First-principles data

Calculations on a C atom (bonded to 3 H and In, and to Hf of the surface) of intact adsorbed InMe3 on pristine (001) facet of m-HfO2 (coverage 0.95 per nm²) with r²SCAN ΔSCF on r²SCAN+rVV10 geometries (remark: its lab check passed, but had no case like this; the surface is metastable, as it has a lower form) yield a C 1s binding energy (referenced to the vacuum level of the adsorbate-free surface, calibrated to one measured line) of 288.93 eV.
Calculations on a C atom (in a molecule with no bond to the surface; bonded to H, 2 C and Ru; one of 5 alike) of intact adsorbed RuCpEt(CO)2 on SiO2(101) (α-cristobalite, single SiOH: 4.9 nm⁻²) (coverage 0.61 per nm²) with PBEsol ΔSCF on r²SCAN+rVV10 geometries (remark: its lab check passed, but had no case like this) yield a C 1s binding energy (referenced to the vacuum level of the adsorbate-free surface, calibrated to one measured line) of 290.83 eV.